{"compound": "K2PbZrSe4", "space_group": "P2/m, monoclinic", "system": "neutral Se self-interstitial (Se_i), 32-atom cell, μ_i = μ_i(pure element)", "method": "BLYP", "remark": "doubtful: it includes the strain energy of another functional's geometry", "formation energy E_f [eV]": 2.05}
{"compound": "Sb2SSeTe", "space_group": "P1", "system": "neutral S vacancy (site 1 of 3), 30-atom cell, from the pure elements", "method": "rVV10", "remark": "doubtful: it relaxed to a cell whose proportions differ from the given one's by over 8%", "formation energy E_f [eV]": 1.55}
{"compound": "ordered In0.75Ga0.25Te0.125Se0.875", "system": "neutral Te antisite on the Ga site (Te_Ga) (next to 1 In, 1 Se and 2 Te) in a sheet, 32-atom cell, μ_i = μ_i(pure element)", "method": "HSE06 hybrid DFT", "remark": "doubtful: it includes the strain energy of another functional's geometry", "formation energy E_f [eV]": 2.25}
{"compound": "HfFe4Pd", "space_group": "F-43m, cubic", "system": "neutral Hf antisite on the Pd site (Hf_Pd), 24-atom cell, μ_i = μ_i(pure element)", "method": "DFT (PBEsol)", "formation energy E_f [eV]": -1.03}
{"compound": "Ca3LaAu4", "space_group": "Im-3m", "system": "neutral Au vacancy, 32-atom cell, from the pure elements", "method": "r2SCAN meta-GGA", "formation energy E_f [eV]": 1.59}
{"compound": "Fe2P2O7", "space_group": "P2_1/c, monoclinic", "system": "neutral O monovacancy (V_O) (site 1 of 4), 44-atom cell, μ_i = μ_i(pure element)", "method": "DFT (PBEsol)", "formation energy E_f [eV]": 3.18}
{"compound": "B2 LaTl", "system": "neutral La monovacancy (V_La), La-rich case, periodic cell with 32 atoms", "method": "r2SCAN meta-GGA", "formation energy E_f [eV]": 1.64}
{"compound": "Zr5TaSb2", "space_group": "C2/c", "system": "neutral Sb-on-Ta antisite, 32-atom cell, from the pure elements", "method": "r2SCAN meta-GGA", "formation energy E_f [eV]": -2.09}